Computed values

At the DFT-r2SCAN level, BaSc2O(BO3)2 (space group R32) shows an electronic part of the relative permittivity (εel) of 2.64, an ionic contribution to the dielectric constant of 3.76, a refraction index of 1.62, an optical birefringence of 0.007, a sub-bandgap reflectance of 0.057 and an αe of 17.9 Å³ per formula unit.